First-principles data

Calculations on a freestanding (011)-oriented HfO2 thin film 12 cation layers thick, cut from the ferroelectric orthorhombic Pca2_1 phase (3 adsorbed H2O per face in a 37 Å² cell, negative face given 1 H⁺ taken from the positive face, polar direction c) with PBEsol on r2SCAN+rVV10 geometries (remark: not checked against measurements) yield an E_surf (mean of both faces, relative to the crystal and free H2O at 0 K) of -0.2 J m-2, an E_form from bulk monoclinic P21/c and free molecular H2O at 0 K of 12.5 meV per cation, a total energy of the corresponding bulk phase relative to the bulk m-phase (P21/c) of 60.0 meV per cation and an energy change per cell on H2O uptake, relative to the bare film (negative if favourable) of -10.388 eV.